Computed values

Calculations on C$_{2}$H$_{2}$N$_{2}$S [Pnma, No. 62] (at 2 GPa) with r2SCAN+D3(BJ) yield a computed lowest direct bandgap of 2.399 eV.
With r2SCAN meta-GGA, we obtain for a 2D sheet of BiOF a computed lowest direct bandgap of 4.448 eV.
Calculations on In$_{2}$Al$_{4}$As$_{5}$Bi [P3m1, No. 156] (-2.25% biaxial strain in the (0001) plane, other dimensions held) with r2SCANh yield a computed lowest direct bandgap of 0.832 eV.
Calculations on Pb3SnSe3Te [Amm2] with HSE06 hybrid DFT yield a computed lowest direct bandgap of 0.194 eV and a median optical transition energy of 2.586 eV.